Calculated properties

optB86b-vdW on r2SCAN geometries run on RuTi (space group Pm-3m), Zn migration by the vacancy mechanism, on Ti's site, paired with a vacancy of Ti, rich limits set by the pure elements or spontaneous vacancies, ignoring other compounds (remark: the same calculation in r2SCAN missed its lab check; may not be converged with the cell's size; an upper bound; diffusion in real samples may be far faster) finished: diffusion activation energy at the equilibrium vacancy concentration under Ru-rich conditions = 4.88 eV, diffusion activation energy at the equilibrium vacancy concentration under Ti-rich conditions = 6.41 eV
r2SCAN run on S at the Σ13 (31-40)[0001] symmetric tilt grain boundary in hcp Ru, substituting for Ru on the boundary plane, one solute atom per 0.83 nm² (remark: this method missed its lab check) finished: segregation energy ΔE_seg from a bulk Ru substitutional site (negative if bound) = -1.56 eV
r2SCAN+rVV10 run on hydroxylated α-Al2O3(0001) slab bearing 15.3 bridging OH per square nanometer of surface, band of the O-H stretch of weakly hydrogen-bonded OH bonded to two Al (the lower in wavenumber of 2 such; one mode per cell) at the reacting site before the step O-SiMe3* + AlMe3 → O-AlMe2* + SiMe4 (earlier: SiMe3(NMe2) binds at O-H and loses NMe2 as HNMe2), simulation cell of 1.4 nm² (remark: not checked against measurements) finished: IR intensity per cell with the field normal to the surface = 14 km/mol
rev-vdW-DF2 run on atomic F adlayer on Rh(100), A = 1.16 nm² (remark: a forced packing, past saturation) finished: work function at a coverage of 18.9 per nm² = 8.34 eV, mean net charge per adsorbate from Bader analysis, coverage 18.9 per nm² = -0.45 e